First-principles data

1. MnPtCuAl (F-43m), (110)-oriented surface, 6.4 Å film: DFT-r2SCAN work function Φ 4.62 eV
2. Ca3Mg2In3 (Immm), (010)-oriented surface, 7.4 Å film: DFT (LDA) work function Φ 2.64 eV
3. TaPt5, (110) slab, about 14 Å thick ({311} on the underlying cubic axes): HISS work function Φ 5.41 eV
4. Ge2Te3 (R-3m), (11-20)-oriented surface, 6.1 Å film: DFT-PBEsol work function Φ 4.89 eV
5. ZrAu2, (110) slab, about 10 Å thick: DFT-r2SCAN work function Φ 4.37 eV
6. V5Cr (Cmmm), (100)-oriented surface, 6.2 Å film: r²SCAN+rVV10 work function Φ 4.90 eV
7. Mg2Au3Bi (P4/mmm), (101)-oriented surface, 12.7 Å film: DFT-HSE06 work function Φ 3.75 eV
8. RuNi2Cu (P4/mmm), (110)-oriented surface, 3.6 Å film: DFT-PBEsol work function Φ 5.03 eV